[r²SCAN+U] monoclinic Cu2NbO11Ta3 (space group Cc, #9): theoretical density = 7.46 g/cm^3, E_compound − E_competing phases = 26 meV per atom
[r²SCAN] tetragonal CdCu5Se4Sn2Te4 (space group P-42m, #111): logarithmic moment ω_log of the Eliashberg spectral function at the r2SCAN level = 8.8 meV, electron–phonon coupling constant times mean square phonon energy = 24 meV²
[r²SCAN] rhombohedral Ca2NNa5 (space group R-3m, #166): electrical resistivity of a square nanowire 8 nm wide at 300 K (r2SCAN) = 14.1 μΩ-cm
[PBEsol] trigonal Hf4O (space group P-3m1, #164): theoretical density = 13.58 g/cm^3, E_compound − E_competing phases = 128 meV per atom, electronic DOS g(EF) = 0.70 per eV per atom
[HSE06] orthorhombic BaNb2Te4 (space group Pbcm, #57): calculated minimum direct energy gap = 0.94 eV, theoretical density = 6.46 g/cm^3, E_compound − E_competing phases = 80 meV per atom
[HSE06] triclinic AlNaSn5 (space group P1, #1): calculated minimum direct energy gap = 1.07 eV
[r²SCAN] cubic Ba3O12Ru4 (space group Im-3m, #229): shear elastic modulus = 107 GPa, Young's modulus = 268 GPa
[r²SCAN] tetragonal B4C4LaY (space group P4/mbm, #127): magnetic moment = 0.00 μ_B/atom
[r²SCAN] orthorhombic AsGeMgP (space group I212121, #24): theoretical density = 3.61 g/cm^3, E_compound − E_competing phases = 13 meV per atom, cohesive energy (E_coh) = 3.34 eV per atom
[r²SCAN] tetragonal ordered ZnSe0.5S0.5 (space group P-4m2, #115), temperature: 300, grain: 20: c-axis phonon thermal conductivity κph at T = 300 K (Boltzmann transport equation, r²SCAN meta-GGA) = 17.03 W/m-K
[r²SCAN+D3] trigonal AlF6NOZn (space group P3, #143): formation energy per atom = -2.44 eV per atom
[G0W0 with spin-orbit coupling] Sr4Sb2Se (space group Pbam): calculated band gap Eg = 1.24 eV